Within RPBE-D3//r2SCAN+rVV10, HBr/m-HfO₂(1̄11), hydroxylated (terminal OH: 2.3 nm⁻², bridging OH: 2.3 nm⁻², H₂O: 2.3 nm⁻²) (coverage 0.76 per nm², reacted: split into Br (on Hf) and H (on O), 1 Br-H bond opened) (remark: not checked against measurements; other products may be lower) is found to have a ΔE_ads, reactive, from the gas phase (exothermic < 0) of -1.44 eV.
AlMe2(OiPr) adsorbed on bare NiSi(010), in the setting Pnma, whose b is the shortest axis (coverage 0.44 per nm², reacted: split into AlC4H10O (on Ni and Si) and CH3 (on Si), 1 Al-C bond opened) was studied in r2SCAN+rVV10 (remark: not checked against measurements; the thin slab distorts; counts from the monomer, though the vapour can be largely dimers; the surface is metastable, as it has a lower form; other products may be lower), where its ΔE_ads, reactive, from the gas phase (exothermic < 0) equals -3.64 eV.
Within RPBE-D3//r2SCAN+rVV10, butanal adsorbed on amorphous Si3N4 with 4.3 NH2 and 4.3 NH per nm² (coverage 0.86 per nm², reacted: its O on 1 Si, 1 of its C on 1 N, inserted into a surface bond, and in the surface 1 Si-N bond opened) (remark: not checked against measurements; one small patch, and a learned potential made the glass; the surface is metastable, as it has a lower form; other products may be lower) is found to have a ΔE_ads, reactive, from the gas phase (exothermic < 0) of -1.27 eV.
GaEt3 adsorbed on dried amorphous SiO2, with strained, exposed Si and 1.4 free OH per nm² (coverage 0.69 per nm², reacted: split into GaC4H10 (on O) and C2H5 (on Si), 1 Ga-C bond opened) was studied in HSE06-D3//r2SCAN+rVV10 (remark: the same calculation in r2SCAN+rVV10 missed its lab check; one small patch, and a learned potential made the glass; the surface is metastable, as it has a lower form; other products may be lower), where its ΔE_ads, reactive, from the gas phase (exothermic < 0) equals -3.59 eV.
ClF3 adsorbed on Si(100)-(2×1), with one F on each dimer atom (coverage 0.85 per nm², reacted: split into Cl (on Si) and 3 × F (on Si), 3 Cl-F bonds opened) was studied in HSE06-D3//r2SCAN+rVV10 (remark: not checked against measurements; other products may be lower), where its ΔE_ads, reactive, from the gas phase (exothermic < 0) equals -11.34 eV.
SiBr4 adsorbed on bare α-Al2O3(0001) (coverage 0.73 per nm², reacted: split into SiBr3 (on Al and O) and Br (on Al), 1 Br-Si bond opened) was studied in RPBE-D3//r2SCAN+rVV10 (remark: not checked against measurements; other products may be lower), where its ΔE_ads, reactive, from the gas phase (exothermic < 0) equals -3.46 eV.
Within rev-vdW-DF2, dicobalt hexacarbonyl tert-butylacetylene adsorbed on bare Rh(111) (coverage 1.01 per nm², reacted: split into Co2C10H10O4 (on Rh) and 2 × CO (on Rh), 1 C-H and 2 Co-C bonds opened and 1 Co-H bond formed) (remark: the same calculation in r2SCAN+rVV10 missed its lab check; other products may be lower) is found to have a ΔE_ads, reactive, from the gas phase (exothermic < 0) of -6.67 eV.
H₂S on clean amorphous InGaZnO₄ (coverage 0.86 per nm², reacted: split into SH (on Zn) and H (on O), 1 S-H bond opened) was studied in ωB97M-V//r2SCAN+rVV10 (remark: not checked against measurements; one small patch, and a learned potential made the glass; other products may be lower), where its ΔE_ads, reactive, from the gas phase (exothermic < 0) equals -2.07 eV.
CF adsorbate on a clean NiAl(110) substrate (coverage 1.08 per nm², reacted: split into C (on Al and Ni) and F (on Al), 1 C-F bond opened) was studied in r2SCAN+rVV10 (remark: this method missed its lab check; other products may be lower), where its ΔE_ads, reactive, from the gas phase (exothermic < 0) equals -5.60 eV.
Within rev-vdW-DF2, Hf(NMe2)4 adsorbed on TiN(111), with a full layer of O in the places of the next N, and H on one O in three (coverage 0.62 per nm², reacted: HfC8H27N4 (with H3 from the surface, on O)) (remark: not checked against measurements; an idealized termination; other products may be lower) is found to have a ΔE_ads, reactive, from the gas phase (exothermic < 0) of -2.78 eV.
Within rev-vdW-DF2, ZnMe2 adsorbed on bare RuAl(110) (coverage 1.00 per nm², reacted: split into ZnCH3 (on Ru) and CH3 (on Al and Ru), 1 Zn-C bond opened) (remark: the same calculation in r2SCAN+rVV10 missed its lab check; other products may be lower) is found to have a ΔE_ads, reactive, from the gas phase (exothermic < 0) of -1.95 eV.
Pt(MeCp)Me3 adsorbed on bare W(110) (coverage 0.88 per nm², reacted: split into PtC8H13 (on W) and CH3 (on W), 3 Pt-C bonds opened) was studied in rev-vdW-DF2 (remark: the same calculation in r2SCAN+rVV10 missed its lab check; other products may be lower), where its ΔE_ads, reactive, from the gas phase (exothermic < 0) equals -4.20 eV.
Within ωB97M-V//r2SCAN+rVV10, GaMe3 adsorbed on bare Si0.5Ge0.5(100), with buckled dimers (p(2×2)) (coverage 0.82 per nm², reacted: split into GaC2H6 (on Ge) and CH3 (on Si), 1 Ga-C bond opened) (remark: the same calculation in r2SCAN+rVV10 missed its lab check; one random arrangement of the alloy) is found to have a ΔE_ads, reactive, from the gas phase (exothermic < 0) of -2.70 eV.
Within r2SCAN+rVV10, CF₂ adsorbate on a bare hexagonal La₂O₃(0001) slab (coverage 0.83 per nm², reacted: split into CO (with O from the surface, on La) and 2 × F (on La), 2 C-F bonds opened) (remark: not checked against measurements; other products may be lower) is found to have a ΔE_ads, reactive, from the gas phase (exothermic < 0) of -4.55 eV.
hexafluoroacetylacetone (enol) adsorbed on bare monoclinic ZrO2(-111) (coverage 0.75 per nm², reacted: split into C5HO2F6 (on Zr) and H (on O), 1 O-H bond opened) was studied in ωB97M-V//r2SCAN+rVV10 (remark: not checked against measurements; other products may be lower), where its ΔE_ads, reactive, from the gas phase (exothermic < 0) equals -2.96 eV.
Within ωB97M-V//r2SCAN+rVV10, MeCHO adsorbed on hydroxylated anatase TiO2(001), with 4.7 terminal OH per nm² (coverage 0.78 per nm², reacted: C2H5O2 (with OH from the surface, on Ti)) (remark: not checked against measurements; the real surface's reconstruction is left out; other products may be lower) is found to have a ΔE_ads, reactive, from the gas phase (exothermic < 0) of -0.80 eV.
Within HSE06-D3//r2SCAN+rVV10, GaMe3 adsorbed on Ge(100)-(2×1), with one Cl on each dimer atom (coverage 0.78 per nm², reacted: split into GaC2H6Cl (with Cl from the surface, unbound) and CH3 (on Ge), 1 Ga-C bond opened) (remark: not checked against measurements; other products may be lower) is found to have a ΔE_ads, reactive, from the gas phase (exothermic < 0) of -1.54 eV.
Within rev-vdW-DF2//r2SCAN+rVV10, CO adsorbed on hydroxylated wurtzite ZnO(10-10), with 3.0 terminal OH, 3.0 bridging OH and 3.0 H2O per nm² (coverage 0.75 per nm², reacted: CHO2 (with OH from the surface, on Zn)) (remark: not checked against measurements; other products may be lower) is found to have a ΔE_ads, reactive, from the gas phase (exothermic < 0) of -0.31 eV.
Within vdW-DF2, SiCl₂ adsorbed on the bare (110) facet of Mo (coverage 0.89 per nm², reacted: split into Si (on Mo) and 2 × Cl (on Mo), 2 Si-Cl bonds opened) (remark: the same calculation in r2SCAN+rVV10 missed its lab check; other products may be lower) is found to have a ΔE_ads, reactive, from the gas phase (exothermic < 0) of -4.10 eV.
Sn(NMe2)4 adsorbed on bare AlN(10-10) (coverage 0.59 per nm², reacted: split into SnC4H12N2 (on Al and N), C2H6N (on Al and N) and C2H6N (on Al), 2 Sn-N and 1 C-H bonds opened and 1 N-H bond formed) was studied in rev-vdW-DF2//r2SCAN+rVV10 (remark: not checked against measurements; other products may be lower), where its ΔE_ads, reactive, from the gas phase (exothermic < 0) equals -6.11 eV.
Within rev-vdW-DF2, WOCl₄ adsorbed on the bare (0001) facet of Co (coverage 1.19 per nm², reacted: split into WOCl3 (on Co) and Cl (on Co), 1 W-Cl bond opened) (remark: the same calculation in r2SCAN+rVV10 missed its lab check; other products may be lower) is found to have a ΔE_ads, reactive, from the gas phase (exothermic < 0) of -3.54 eV.
Me3SiCl/Ir(111) (clean surface) (coverage 0.98 per nm², reacted: split into SiC3H9 (on Ir) and Cl (on Ir), 1 Si-Cl bond opened) was studied in r2SCAN+rVV10 (remark: this method missed its lab check; other products may be lower), where its ΔE_ads, reactive, from the gas phase (exothermic < 0) equals -1.43 eV.
Within r2SCAN+rVV10, (3-dimethylaminopropyl)dimethylindium adsorbed on bare β-Ga2O3(010) (coverage 0.73 per nm², reacted: split into InC6H15N (on Ga and O) and CH3 (on Ga), 1 In-C bond opened) (remark: not checked against measurements; the surface is metastable, as it has a lower form; other products may be lower) is found to have a ΔE_ads, reactive, from the gas phase (exothermic < 0) of -3.69 eV.
atomic Cl adsorbed on GaN(0001), with three Cl for every four top Ga atoms (coverage 0.95 per nm², reacted: on 1 Ga, Cl came loose from the slab, and in the surface 4 Ga-Cl bonds opened and 1 Ga-Cl bond formed) was studied in HSE06-D3//r2SCAN+rVV10 (remark: not checked against measurements; the slab has an unscreened polarization field; other products may be lower), where its ΔE_ads, reactive, from the gas phase (exothermic < 0) equals -0.84 eV.
SiH2Cl2 adsorbed on bare Ta(110) (coverage 0.81 per nm², reacted: split into SiH (on Ta), H (on Ta) and 2 × Cl (on Ta), 1 Si-H and 2 Si-Cl bonds opened) was studied in vdW-DF2 (remark: the same calculation in r2SCAN+rVV10 missed its lab check), where its ΔE_ads, reactive, from the gas phase (exothermic < 0) equals -4.47 eV.